DFT results

Within r2SCAN, Ti2GaC MAX phase(11-20) surface (slab thickness = 7.6 Å) is found to have an average nearest-neighbor distance of 2.207 angstrom, a film thickness measured between the outermost atomic centers of 6.010 angstrom and a minimum atomic pair distance r_min of 2.007 angstrom. Within r2SCAN, Hf2MoPd(110) surface [Fm-3m] (slab thickness = 4.6 Å) is found to have a work function φ of 4.1 eV.